Calculated properties

Formula, System, Method, Remark, Result
clean (110) surface of tungsten, "reaction Mo(NtBu)2(NMe2)2 → Mo(NtBu)2(NMe2)* + NMe2* (Mo(NtBu)2(NMe2)2 = bis(tert-butylimido)bis(dimethylamido)molybdenum) at a full inhibitor layer of trimethoxy(propyl)silane (bound by Si(nPr)(OMe)3 → SiC5H13O2* + CH2O* + ½ H2; 2.0 per nm²), cell footprint 1.48 nm², gas pressure set to 10 Pa", transition-state theory on optB88-vdW//r²SCAN+rVV10, "not checked against measurements; a product has no bond to the surface, and might desorb; the inhibitors move aside, over an unknown barrier; with estimated vibrations", log10 of the reverse rate constant in s⁻¹ (250 °C) -3.5
amorphous Si3N4 surface with 4.3 NH2 nm⁻² and 4.3 NH nm⁻², "reaction N-H* + SiH3Cl → N-SiH3* + HCl, cell footprint 1.16 nm², gas pressure set to 10 Pa", transition-state theory on HSE06-D3(BJ)//r²SCAN+rVV10, r2SCAN+rVV10 missed its lab check on sticking probabilities; its edge-sharing tetrahedra may be unusually reactive; one patch of a glass that a learned potential made; the adsorbed by-product has given its proton to another atom; the slab has a lower form, log10 of the reverse rate constant in s⁻¹ (250 °C) 5.6
non-crystalline SiO2 with 4.1 surface OH groups per square nanometer, "reaction O-H* + Hf(MeCp)2Me(OMe) → O-Hf(MeCp)2Me* + MeOH (Hf(MeCp)2Me(OMe) = methoxo(methyl)bis(methylcyclopentadienyl)hafnium) at a full inhibitor layer of trimethoxy(propyl)silane (bound by Si(nPr)(OMe)3 + H* → SiC5H13O2* + CH4O; 2.8 per nm²), less one molecule per cell,, cell footprint 1.45 nm², gas pressure set to 10 Pa", transition-state theory on optB88-vdW//r²SCAN+rVV10, not checked against measurements; a spectator ligand has slipped on or left its metal; one patch of a glass that a learned potential made; the slab has a lower form; with estimated vibrations, log10 of the reverse rate constant in s⁻¹ (250 °C) 10.8
clean (0001) surface of ruthenium, "reaction Ru(PhEt)(Et-chd) → Ru(PhEt)* + Et-chd* (Ru(PhEt)(Et-chd) = (1-ethyl-1,4-cyclohexadiene)(ethylbenzene)ruthenium) at a full inhibitor layer of (dimethylamino)trimethylsilane (bound by SiMe3(NMe2) → SiC5H14N* + ½ H2; 1.9 per nm²), cell footprint 1.57 nm², gas pressure set to 10 Pa", transition-state theory on r²SCAN+rVV10, "not checked against measurements; a spectator ligand has slipped on or left its metal; from a constrained structure, not a true saddle; the inhibitors move aside, over an unknown barrier; with estimated vibrations", log10 of the reverse rate constant in s⁻¹ (250 °C) -10.0
clean (111) surface of copper, "reaction HfCp(NMe2)3 → C11H22HfN3* + H* (by C-H scission; HfCp(NMe2)3 = (cyclopentadienyl)tris(dimethylamido)hafnium) at a full inhibitor layer of methanethiol (bound by MeSH → CH3S* + ½ H2; 6.1 per nm²), less one molecule per cell,, cell footprint 1.48 nm², gas pressure set to 10 Pa", transition-state theory on r²SCAN+rVV10, "not checked against measurements; a product has no bond to the surface, and might desorb; an unconfirmed saddle; the inhibitors move aside, over an unknown barrier; with estimated vibrations", log10 of the reverse rate constant in s⁻¹ (250 °C) 12.0
pristine (100) surface of TiN, "reaction [C4H9S]* + ZrCl4 → Cl* + [C4H9S]ZrCl3* at a full inhibitor layer of butanethiol (bound by BuSH → C4H9S* + ½ H2; 5.6 per nm²), less one molecule per cell,, cell footprint 1.78 nm², gas pressure set to 10 Pa", transition-state theory on optB88-vdW//r²SCAN+rVV10, "not checked against measurements; from a constrained structure, not a true saddle; in the adsorbed product the ligand only bridges to the surface; other bonds change too; the reference layer relaxed to a lower form; with estimated vibrations", log10 of the reverse rate constant in s⁻¹ (250 °C) -3.8
clean (110) surface of molybdenum, "reaction C4H9S* + H2O → BuSH + OH* at a full inhibitor layer of butanethiol (bound by BuSH → C4H9S* + ½ H2; 5.9 per nm²), cell footprint 1.54 nm², gas pressure set to 10 Pa", transition-state theory on optB88-vdW//r²SCAN+rVV10, r2SCAN+rVV10 missed its lab check on layers' densities and losses; a higher saddle may lie on the way, log10 of the reverse rate constant in s⁻¹ (250 °C) 11.6; log10 of the reaction probability per collision (250 °C) -13.0
non-crystalline Al2O3 with 7.2 surface OH groups per square nanometer, "reaction C3H9OSi* + H2 → C3H10OSi + H* at a full inhibitor layer of chlorotrimethylsilane (bound by SiMe3Cl + H* → SiC3H9* + HCl; 2.7 per nm²), cell footprint 1.11 nm², gas pressure set to 10 Pa", transition-state theory on HSE06-D3(BJ)//r²SCAN+rVV10, r2SCAN+rVV10 missed its lab check on layers' densities and losses; one patch of a glass that a learned potential made; other bonds change too; the slab has a lower form, log10 of the reverse rate constant in s⁻¹ (250 °C) 7.3; Arrhenius activation energy of desorption of the gaseous product (250 °C) 1.22 eV; log10 of the rate constant of desorption of the gaseous product in s⁻¹ (250 °C) 6.7
amorphous HfO2 with 6.7 OH per nm², "reaction O-H* + Hf(NMe2)4 → O-Hf(NMe2)3* + HNMe2 (Hf(NMe2)4 = tetrakis(dimethylamido)hafnium), 1.19 nm² cell, gas at 10 Pa", transition-state theory on rev-vdW-DF2//r²SCAN+rVV10, this method missed its lab check on sticking probabilities; a lower path may exist; one patch of a glass that a learned potential made; with estimated vibrations, log10 of the reverse rate constant in s⁻¹ (250 °C) 3.3; log10 of the reaction probability per collision (250 °C) 0.0